Calculated properties

## H-covered Si(111), reaction H* + H* → H2(g) (recombinative desorption) at two neighbouring top atoms (Si-H and Si-H), 1.15 nm² cell
transition-state theory on rev-vdW-DF2//r²SCAN+rVV10 results
remark: r2SCAN+rVV10 missed its lab check on barriers
log10(k/s⁻¹) at 400 °C: -2.1
log10(k/s⁻¹) at 600 °C: 1.6
log10(k/s⁻¹) at 800 °C: 3.9
log10(k/s⁻¹) at 1000 °C: 5.5